{"compound": "thermal ALD of TiSi2 on Si/Ti-terminated C54-TiSi2(131) (axes a < b < c) from Ti(N(CH3)2)2Cl2, then SiH2Cl2", "system": "doses: 10 Pa for 2 s then 100 Pa for 10 s, with 5 s purges", "method": "a mean-field microkinetic model on rev-vdW-DF2 (worse than guessing on published processes)", "remark": "this model missed its lab check; growth from the precursor alone may be false; the model has no sink for the precursor's carbon, so any that stays limits growth; some by-products' volatility is assumed; saturation is unsure, as dense layers rebuild the surface; no growth of TiSi2, with solid C favoured; that may be false, as this functional puts deposition too far uphill", "net Si atom uptake per ALD cycle at 200 °C [atoms/nm²]": 0.00, "net Ti atom uptake per ALD cycle at 200 °C [atoms/nm²]": 0.00, "net Si atom uptake per ALD cycle at 300 °C [atoms/nm²]": 0.023, "net Ti atom uptake per ALD cycle at 300 °C [atoms/nm²]": 0.012}